Calculated properties

crystal; space group; system; theory; result
Cu2SiTe2Se; Cmc2_1, no. 36; interstitial carbon (C_i); the study of a defect (r2SCAN, against HSE06's band edges); "defect's formation energy in mid-gap, under the growth that favours it 2.74 eV; interstitial's formation energy in mid-gap, from its element 2.44 eV"
BaSn3O4; P-62c, no. 190; interstitial fluorine (F_i); the study of a defect (r2SCAN, against HSE06's band edges, with one trapped carrier's self-interaction removed); "defect's formation energy in mid-gap, under the growth that favours it 1.66 eV; interstitial's formation energy in mid-gap, from its element -2.67 eV"
CuGaTeSe; I212121; Ru on Cu's site; the study of a defect (r2SCAN+rVV10, against HSE06's band edges); defect's formation energy in mid-gap, under the growth that favours it 2.53 eV
ordered AlAs0.5P0.5; P-4m2, no. 115; interstitial iron (Fe_i); the study of a defect (r2SCAN, against HSE06's band edges); "defect's formation energy in mid-gap, under the growth that favours it 1.87 eV; interstitial's formation energy in mid-gap, from its element 1.81 eV"